Computed values

crystal & system & method & effective number of nearest neighbors of Tm & average bond distance of Tm to its bonded neighbors [Å] & effective number of nearest neighbors of Hf & average bond distance of Hf to its bonded neighbors [Å] & effective number of nearest neighbors of O & average bond distance of O to its bonded neighbors [Å] \\
\hline
antipolar Pbca phase of HfO$_2$ with Tm substituted on 6.25% of the cation sites and 1.56% of the O sites vacant for charge compensation & zero stress, one Hf$_{30}$Tm$_2$O$_{63}$ special quasirandom structure (SQS) & r2SCAN+rVV10 & 6.9 & 2.266 & 6.7 & 2.127 & 3.4 & 2.132 \\